Al₃PAs₂ [Imm2] by r2SCAN (remark: without LO-TO splitting) => top optical phonon 422 cm⁻¹
MoO3, sheet by LAK => calculated band gap 2.64 eV